Compound	Symmetry	Functional	Result	measured
VI<sub>2</sub>	Pnnm	r²SCAN+U+rVV10	density 5.34 g/cm³	VI2 (CdI2 type, P-3m1): density = 5 g/cm³ (293 K, pyknometry)
MgAuGa2	P63mc	DFT (r2SCAN)	density 8.11 g/cm³; cohesive energy 2.88 eV/atom; states at Fermi level 0.30 per eV per atom	-
Ga<sub>6</sub>Pt<sub>7</sub>Y<sub>4</sub>	Im-3m	DFT (r2SCAN)	density 11.71 g/cm³; cohesive energy 5.44 eV/atom; states at Fermi level 0.29 per eV per atom	-
BeIrNb	P-62m	DFT (r2SCAN)	density 12.24 g/cm³; energy above competing phases -71 meV/atom; cohesive energy 6.42 eV/atom; states at Fermi level 0.50 per eV per atom	-
UNaN<sub>2</sub>	R-3m	DFT (r2SCAN)	density 7.95 g/cm³; energy above competing phases -105 meV/atom; cohesive energy 5.30 eV/atom	-
VMnLiI<sub>6</sub>	P312	r²SCAN+U+rVV10	density 4.88 g/cm³; energy above competing phases 2 meV/atom	-
FeNaCs<sub>2</sub>F<sub>6</sub>	Fm-3m	r²SCAN+U	density 4.59 g/cm³; energy above competing phases -36 meV/atom	-
BaNaSb	P-62m	DFT (r2SCAN)	density 4.39 g/cm³; energy above competing phases -93 meV/atom; cohesive energy 2.96 eV/atom	-